Q: What does r²SCAN give for intermetallic Mg2Pt3Au3 (No. 47)?
A: The average interband contribution to Im(ε) in the 800–2500 nm range is 31.

Q: What does r²SCAN give for titanium indium carbide (Ti9In3C2) (No. 164)?
A: The mean Bader effective charge QB of Ti is 1.04 e, the mean Bader effective charge QB of In is -1.57 e and the mean Bader effective charge QB of C is -2.31 e.